Calculated properties

At the transition-state theory on r2SCAN+rVV10 level, the reaction HfCl4 → HfCl3* + Cl* at a full inhibitor layer of 1,3-diisopropylimidazol-2-ylidene (bound by IiPr → C9H15N2* + ½ H2; 1.9 per nm²), less one molecule per cell, on bare Ru(0001) (1.57 nm² cell, gas at 10 Pa) (remark: not checked against measurements; the product can fall back, so it assumes a further step that takes 1 s; with estimated vibrations) shows a base-10 logarithm of the per-site net rate in s⁻¹ at 150 °C, assuming no competing reactions of -0.3, a base-10 logarithm of the per-site net rate in s⁻¹ at 250 °C, assuming no competing reactions of -0.1 and a base-10 logarithm of the per-site net rate in s⁻¹ at 350 °C, assuming no competing reactions of 0.0.
According to transition-state theory on r2SCAN+rVV10, the reaction Si(OH)(OtBu)3 → Si(OH)(OtBu)2* + OtBu* (Si(OH)(OtBu)3 = tris(tert-butoxy)(hydroxy)silane) at a full inhibitor layer of (dimethylamino)trimethylsilane (bound by SiMe3(NMe2) → SiC5H14N* + ½ H2; 2.0 per nm²), less one molecule per cell, on clean W(110) (1.48 nm² cell, gas at 10 Pa) (remark: not checked against measurements; an unconfirmed saddle; the product can fall back, so it assumes a further step that takes 1 s; with estimated vibrations) has a base-10 logarithm of the per-site net rate in s⁻¹ at 150 °C, assuming no competing reactions of -13.0, a base-10 logarithm of the per-site net rate in s⁻¹ at 250 °C, assuming no competing reactions of -12.8 and a base-10 logarithm of the per-site net rate in s⁻¹ at 350 °C, assuming no competing reactions of -13.4.
At the transition-state theory on ωB97M-V//r2SCAN+rVV10 level, the reaction O-H* + Hf(NO3)4 → O-Hf(NO3)3* + HNO3 at a full inhibitor layer of butanethiol (bound by BuSH + OH* → C4H9S* + H2O; 3.3 per nm²), less one molecule per cell, on amorphous HfO2 film surface with an areal OH density of 6.7/nm² (1.19 nm² cell, gas at 10 Pa) (remark: not checked against measurements; a higher saddle may lie on the way; an unconfirmed saddle; one patch of a glass that a learned potential made; with estimated vibrations) shows a base-10 logarithm of the per-site net rate in s⁻¹ at 150 °C, assuming no competing reactions of 2.7, a base-10 logarithm of the per-site net rate in s⁻¹ at 250 °C, assuming no competing reactions of 4.0 and a base-10 logarithm of the per-site net rate in s⁻¹ at 350 °C, assuming no competing reactions of 4.0.
At the transition-state theory on optB88-vdW//r2SCAN+rVV10 level, the reaction Ru(tmm)(CO)3 → Ru(tmm)(CO)2* + CO (Ru(tmm)(CO)3 = tricarbonyl(trimethylenemethane)ruthenium) at a full inhibitor layer of pyridine (bound by pyridine → C5H4N* + H*; 2.0 per nm²), less one molecule per cell, on amorphous MoO3 with 4.1 OH per nm² (a model of molybdenum's native oxide) (1.46 nm² cell, gas at 10 Pa) (remark: not checked against measurements; from a constrained structure, not a true saddle; one patch of a glass that a learned potential made; with estimated vibrations) shows a base-10 logarithm of the per-site net rate in s⁻¹ at 150 °C, assuming no competing reactions of -9.9, a base-10 logarithm of the per-site net rate in s⁻¹ at 250 °C, assuming no competing reactions of -7.9 and a base-10 logarithm of the per-site net rate in s⁻¹ at 350 °C, assuming no competing reactions of -6.6.
At the transition-state theory on rev-vdW-DF2//r2SCAN+rVV10 level, the reaction C2H5O* + H2O → EtOH + OH* at a full inhibitor layer of ethanol (bound by EtOH + OH* → C2H5O* + H2O; 4.5 per nm²) on hydroxylated m-ZrO2(-111) slab carrying 4.5 bridging OH per nm² (1.33 nm² cell, gas at 10 Pa) (remark: r2SCAN+rVV10 missed its lab check on layers' densities and losses; a lower path may exist; other bonds change too) shows a base-10 logarithm of the per-site net rate in s⁻¹ at 150 °C, assuming no competing reactions of 2.4, a base-10 logarithm of the per-site net rate in s⁻¹ at 250 °C, assuming no competing reactions of 2.9, a base-10 logarithm of the per-site net rate in s⁻¹ at 350 °C, assuming no competing reactions of 2.7 and a base-10 logarithm of the per-site net rate in s⁻¹ at 450 °C, assuming no competing reactions of 2.5.
According to transition-state theory on rev-vdW-DF2//r2SCAN+rVV10, the reaction Mo(CO)6 → Mo(CO)5* + CO* at a full inhibitor layer of hexafluoroacetylacetone (enol) (bound by Hhfac → C5HO2F6* + ½ H2; 2.6 per nm²), less one molecule per cell, on clean Mo(110) (1.54 nm² cell, gas at 10 Pa) (remark: not checked against measurements; from a constrained structure, not a true saddle; the top may be a constrained point on the way into the layer; with estimated vibrations) has a base-10 logarithm of the per-site net rate in s⁻¹ at 150 °C, assuming no competing reactions of 0.6, a base-10 logarithm of the per-site net rate in s⁻¹ at 250 °C, assuming no competing reactions of -0.1 and a base-10 logarithm of the per-site net rate in s⁻¹ at 350 °C, assuming no competing reactions of -0.6.
According to transition-state theory on r2SCAN+rVV10, the reaction [C6H5O3P]H* + MoO2Cl2 → [C6H5O3P]MoO2Cl* + HCl at a full inhibitor layer of phenylphosphonic acid (bound by PhPO3H2 + OH* → PC6H6O3* + H2O; 3.4 per nm²) on amorphous SiO2 film surface with an areal OH density of 4.1/nm² (1.45 nm² cell, gas at 10 Pa) (remark: not checked against measurements; one patch of a glass that a learned potential made; the slab has a lower form; with estimated vibrations) has a base-10 logarithm of the per-site net rate in s⁻¹ at 250 °C, assuming no competing reactions of -2.3, a base-10 logarithm of the per-site net rate in s⁻¹ at 400 °C, assuming no competing reactions of -2.0 and a base-10 logarithm of the per-site net rate in s⁻¹ at 550 °C, assuming no competing reactions of -1.7.
According to transition-state theory on r2SCAN+rVV10, the reaction [C6H6N]* + SiH(NMe2)3 → NMe2* + [C6H6N]SiH(NMe2)2 (SiH(NMe2)3 = tris(dimethylamino)silane) at a full inhibitor layer of aniline (bound by aniline → C6H6N* + ½ H2; 5.4 per nm²), less one molecule per cell, on bare Cu(111) (1.48 nm² cell, gas at 10 Pa) (remark: not checked against measurements; a lower path may exist; a surface atom is drawn up, over an unknown barrier; an inhibitor lifts off the surface, over an unknown barrier; from a constrained structure, not a true saddle; the final products' energy is unknown; with estimated vibrations) has a base-10 logarithm of the per-site net rate in s⁻¹ at 150 °C, assuming no competing reactions of -49.3, a base-10 logarithm of the per-site net rate in s⁻¹ at 250 °C, assuming no competing reactions of -40.3 and a base-10 logarithm of the per-site net rate in s⁻¹ at 350 °C, assuming no competing reactions of -34.2.
According to transition-state theory on optB88-vdW//r2SCAN+rVV10, the reaction O-[C4H12NSi]* + Hf(NMe2)4 → O-Hf(NMe2)3* + [C4H12NSi]NMe2 (Hf(NMe2)4 = tetrakis(dimethylamido)hafnium) at a full inhibitor layer of bis(dimethylamino)dimethylsilane (bound by SiMe2(NMe2)2 + H* → SiC4H12N* + C2H7N; 2.8 per nm²) on OH-terminated wz-CoO(0001), 5.7 bridge-bonded OH per nm², a model for cobalt's native oxide (1.40 nm² cell, gas at 10 Pa) (remark: not checked against measurements; from a constrained structure, not a true saddle; other bonds change too; the final products' energy is unknown; this method nearly closes the oxide's gap; with estimated vibrations) has a base-10 logarithm of the per-site net rate in s⁻¹ at 150 °C, assuming no competing reactions of -51.8, a base-10 logarithm of the per-site net rate in s⁻¹ at 250 °C, assuming no competing reactions of -43.0 and a base-10 logarithm of the per-site net rate in s⁻¹ at 350 °C, assuming no competing reactions of -36.9.
According to transition-state theory on HSE06-D3(BJ)//r2SCAN+rVV10, the reaction Si-H* + MoO2(acac)2 → Si-MoO2(acac)* + Hacac (MoO2(acac)2 = bis(acetylacetonato)dioxomolybdenum) on Si(100)-(2×1), with one H on each dimer atom (2.36 nm² cell, gas at 10 Pa) (remark: r2SCAN+rVV10 missed its lab check on sticking probabilities; with estimated vibrations) has a base-10 logarithm of the per-site net rate in s⁻¹ at 150 °C, assuming no competing reactions of -16.3, a base-10 logarithm of the per-site net rate in s⁻¹ at 250 °C, assuming no competing reactions of -13.7, a base-10 logarithm of the per-site net rate in s⁻¹ at 350 °C, assuming no competing reactions of -11.9 and a base-10 logarithm of the per-site net rate in s⁻¹ at 450 °C, assuming no competing reactions of -10.5.
At the transition-state theory on rev-vdW-DF2//r2SCAN+rVV10 level, the reaction HfCl4 → HfCl3* + Cl* at a full inhibitor layer of aniline (bound by aniline → aniline*; 0.9 per nm²) on Al2O3 (amorphous, 7.2 surface F per nm²) (1.11 nm² cell, gas at 10 Pa) (remark: not checked against measurements; in the adsorbed product the ligand only bridges to the surface; one patch of a glass that a learned potential made; the product can fall back, so it assumes a further step that takes 1 s; the slab has a lower form; with estimated vibrations) shows a base-10 logarithm of the per-site net rate in s⁻¹ at 150 °C, assuming no competing reactions of -2.5, a base-10 logarithm of the per-site net rate in s⁻¹ at 250 °C, assuming no competing reactions of -4.8 and a base-10 logarithm of the per-site net rate in s⁻¹ at 350 °C, assuming no competing reactions of -6.3.
According to transition-state theory on rev-vdW-DF2//r2SCAN+rVV10, the reaction W(CO)6 → W(CO)5* + CO* at a full inhibitor layer of aniline (bound by aniline → C6H6N* + ½ H2; 4.5 per nm²) on clean TiN (100) facet (1.78 nm² cell, gas at 10 Pa) (remark: not checked against measurements; an unconfirmed saddle; its electronic state is in doubt; the product can fall back, so it assumes a further step that takes 1 s; with estimated vibrations) has a base-10 logarithm of the per-site net rate in s⁻¹ at 150 °C, assuming no competing reactions of -28.9, a base-10 logarithm of the per-site net rate in s⁻¹ at 250 °C, assuming no competing reactions of -26.2 and a base-10 logarithm of the per-site net rate in s⁻¹ at 350 °C, assuming no competing reactions of -24.3.
According to transition-state theory on optB88-vdW//r2SCAN+rVV10, the reaction O-H* + Ru(EtCp)(NC4H4) → O-Ru(EtCp)* + pyrrole (Ru(EtCp)(NC4H4) = (ethylcyclopentadienyl)(pyrrolyl)ruthenium) on amorphous TiO2 with 4.1 OH per nm² (1.46 nm² cell, gas at 10 Pa) (remark: r2SCAN+rVV10 missed its lab check on sticking probabilities; one patch of a glass that a learned potential made) has a base-10 logarithm of the per-site net rate in s⁻¹ at 150 °C, assuming no competing reactions of 2.9.
According to transition-state theory on HSE06-D3(BJ)//r2SCAN+rVV10, the reaction [C6H5O]* + Hf(NMe2)4 → NMe2* + [C6H5O]Hf(NMe2)3 (Hf(NMe2)4 = tetrakis(dimethylamido)hafnium) at a full inhibitor layer of phenol (bound by phenol → C6H5O* + H*; 1.7 per nm²) on amorphous Si3N4 surface with 4.3 NH2 nm⁻² and 4.3 NH nm⁻² (1.16 nm² cell, gas at 10 Pa) (remark: not checked against measurements; from a constrained structure, not a true saddle; its edge-sharing tetrahedra may be unusually reactive; one patch of a glass that a learned potential made; the slab has a lower form; with estimated vibrations) has a base-10 logarithm of the per-site net rate in s⁻¹ at 150 °C, assuming no competing reactions of -14.8, a base-10 logarithm of the per-site net rate in s⁻¹ at 250 °C, assuming no competing reactions of -12.9 and a base-10 logarithm of the per-site net rate in s⁻¹ at 350 °C, assuming no competing reactions of -11.6.
At the transition-state theory on HSE06-D3(BJ)//r2SCAN+rVV10 level, the reaction MoO2(acac)* + H2 → (MoO2(acac)·H2)* (with its H-H bond parted) on amorphous WO3 with 4.1 OH per nm² (a model of tungsten's native oxide), carrying the product of MoO2(acac)2 → MoO2(acac)* + acac* (1.46 nm² cell, gas at 10 Pa) (remark: not checked against measurements; a spin crossing wasn't calculated; one patch of a glass that a learned potential made; other bonds change too; the path was followed in a higher electronic state; the precursor's own reaction is doubtful; with estimated vibrations) shows a base-10 logarithm of the per-site net rate in s⁻¹ at 150 °C, assuming no competing reactions of -16.2, a base-10 logarithm of the per-site net rate in s⁻¹ at 250 °C, assuming no competing reactions of -12.6, a base-10 logarithm of the per-site net rate in s⁻¹ at 350 °C, assuming no competing reactions of -10.2 and a base-10 logarithm of the per-site net rate in s⁻¹ at 450 °C, assuming no competing reactions of -8.5.
At the transition-state theory on optB88-vdW//r2SCAN+rVV10 level, the reaction [C4H9S]* + Ru(EtCp)2 → EtCp* + [C4H9S]Ru(EtCp) (Ru(EtCp)2 = bis(ethylcyclopentadienyl)ruthenium) at a full inhibitor layer of butanethiol (bound by BuSH + OH* → C4H9S* + H2O; 5.5 per nm²) on hydroxylated wurtzite ZnO(0001), with 5.6 bridging OH per nm² (1.44 nm² cell, gas at 10 Pa) (remark: not checked against measurements; from a constrained structure, not a true saddle; the final products' energy is unknown; the polar slab has an unscreened field; with estimated vibrations) shows a base-10 logarithm of the per-site net rate in s⁻¹ at 150 °C, assuming no competing reactions of -99.2, a base-10 logarithm of the per-site net rate in s⁻¹ at 250 °C, assuming no competing reactions of -80.4 and a base-10 logarithm of the per-site net rate in s⁻¹ at 350 °C, assuming no competing reactions of -67.6.
At the transition-state theory on optB88-vdW//r2SCAN+rVV10 level, the reaction C4H10O3P* + H2O → BuPO3H2 + OH* at a full inhibitor layer of butylphosphonic acid (bound by BuPO3H2 → PC4H10O3* + ½ H2; 5.4 per nm²) on clean Co(0001) (1.47 nm² cell, gas at 10 Pa) (remark: r2SCAN+rVV10 missed its lab check on layers' densities and losses; a lower path may exist; a structure isn't fully relaxed; the loss may only thin the layer) shows a base-10 logarithm of the per-site net rate in s⁻¹ at 150 °C, assuming no competing reactions of -10.9, a base-10 logarithm of the per-site net rate in s⁻¹ at 250 °C, assuming no competing reactions of -8.6, a base-10 logarithm of the per-site net rate in s⁻¹ at 350 °C, assuming no competing reactions of -7.1 and a base-10 logarithm of the per-site net rate in s⁻¹ at 450 °C, assuming no competing reactions of -6.1.
At the transition-state theory on rev-vdW-DF2//r2SCAN+rVV10 level, the reaction hexyne → C6H9* + H* (by C-H scission, on the surface's metal atoms; hexyne = 3-hexyne) on bare TaN(100) (cubic, distorted) (1.54 nm² cell, gas at 10 Pa) (remark: this method missed its lab check on sticking probabilities; a structure isn't fully relaxed; assumes that the H is carried off; its electronic state is in doubt; the ideal slab's distortion is peculiar to this cell) shows a base-10 logarithm of the per-site net rate in s⁻¹ at 150 °C, assuming no competing reactions of -0.3, a base-10 logarithm of the per-site net rate in s⁻¹ at 250 °C, assuming no competing reactions of 2.0, a base-10 logarithm of the per-site net rate in s⁻¹ at 350 °C, assuming no competing reactions of 3.5 and a base-10 logarithm of the per-site net rate in s⁻¹ at 450 °C, assuming no competing reactions of 4.1.